OH-terminated amorphous SiO₂ (4.1 OH nm⁻²), reaction Ru(tmm)(CO)3 → Ru(tmm)(CO)2* + CO (Ru(tmm)(CO)3 = tricarbonyl(trimethylenemethane)ruthenium) at a full inhibitor layer of (3-aminopropyl)triethoxysilane (bound by APTES + H* → SiC7H18NO2* + C2H6O; 1.4 per nm²), 1.45 nm² cell
functional: r2SCAN+rVV10
remark: not checked against measurements; from a constrained structure, not a true saddle; one patch of a glass that a learned potential made; the slab has a lower form
transition-state energy (relative to the separated reactants): 1.62 eV
activation barrier (from the adsorbed state): 2.26 eV
shift of the transition-state energy by the inhibitor (inhibited less uninhibited surface, each at its best site): 0.59 eV